Computed values

At the MACE-MPA-0 (machine-learned potential) level, GaAlO₃(112̄0) surface (R3̄, rhombohedral) (7.4 Å film) shows a surface energy of 1.52 J/m².

According to DFT (LDA), wurtzite zinc telluride(112̄0) surface (6.5 Å film) (remark: doubtful: it includes the strain energy of another functional's geometry) has a surface energy of 0.41 J/m². Measurements on ZnTe (F-43m) find a surface energy of 0.56 J/m² ((110) face, fracture energy, fracture experiments).

According to MACE-MPA-0 (machine-learned potential), the (100) surface of CaYAgGe (C2/m) (16.6 Å film) has a surface energy of 0.59 J/m².

At the SevenNet-0 (machine-learned potential) level, fcc palladium(0 0 1) surface (7.8 Å film) shows a surface energy of 1.27 J/m². Measurements on Pd (fcc, Fm-3m) find a mean surface energy of 2.1 J/m².